Formula & Symmetry & Functional & Result \\
\hline
Mn$_{6}$Ga$_{2}$C & P4/mmm & r2SCAN & mean Mn Bader volume 12.5 Å³; mean Ga Bader volume 17.2 Å³; mean C Bader volume 10.1 Å³ \\
Ag$_{3}$Zn$_{4}$Ga$_{2}$ & P3m1 & r2SCAN & mean Ag Bader volume 17.4 Å³; mean Zn Bader volume 14.8 Å³; mean Ga Bader volume 16.8 Å³ \\
Ca5CdO6 & C2/m & r2SCAN & mean Ca Bader volume 11.5 Å³; mean Cd Bader volume 15.3 Å³; mean O Bader volume 15.1 Å³ \\
YPt2Zn3 & Immm & r2SCAN & mean Y Bader volume 14.3 Å³; mean Pt Bader volume 24.3 Å³; mean Zn Bader volume 14.5 Å³ \\
CsCl-type MgAg & - & r2SCAN & mean Mg Bader volume 6.3 Å³; mean Ag Bader volume 29.8 Å³ \\
RbBaPaS$_{4}$ & I4mm & r2SCAN+rVV10 & mean Rb Bader volume 28.6 Å³; mean Ba Bader volume 30.3 Å³; mean Pa Bader volume 18.1 Å³; mean S Bader volume 35.1 Å³ \\
Ag$_{2}$AuSnTe$_{4}$ & I-42m & r2SCAN+rVV10 & mean Ag Bader volume 24.8 Å³; mean Au Bader volume 28.9 Å³; mean Sn Bader volume 26.9 Å³; mean Te Bader volume 37.2 Å³ \\
CeHfGe$_{2}$O$_{8}$ & I-4m2 & r2SCAN & mean Ce Bader volume 14.3 Å³; mean Hf Bader volume 9.8 Å³; mean Ge Bader volume 8.0 Å³; mean O Bader volume 13.8 Å³ \\